* hydrogenated amorphous silicon carbonitride (SiCN:H) with 21% H (modelled as Si46N32C26H28), reaction Si-H + NH3 → Si-NH2 + H2 of one molecule with one Si-H bond, at one 1.48 Å bond picked as typical, with the attacked Si bonded to 1 H, 1 N and 2 C, and the leaving H to 1 Si, with the molecule beside it, before it reacts: r2SCAN+rVV10 (remark: the glass is a bond-switching model) leaving-group distance d(Si–H_lg) at the attacked Si 1.48 angstrom, distance between the attacked Si and the N of the molecule 4.51 angstrom, N(molecule)–H(transferred) distance 1.02 angstrom, leaving-H to transferred-H distance 3.13 angstrom
* a-SiN:H with 20 at.% H (Si44N62H26 model), reaction Si-H + CH3OH → Si-OCH3 + H2 of one molecule with one Si-H bond, at one 1.48 Å bond picked as typical, with the attacked Si bonded to 1 H and 3 N, and the leaving H to 1 Si, with the molecule beside it, before it reacts: r2SCAN+rVV10 (remark: the glass is a bond-switching model) leaving-group distance d(Si–H_lg) at the attacked Si 1.49 angstrom, distance between the attacked Si and the O of the molecule 3.78 angstrom, O(molecule)–H(transferred) distance 0.98 angstrom, leaving-H to transferred-H distance 4.12 angstrom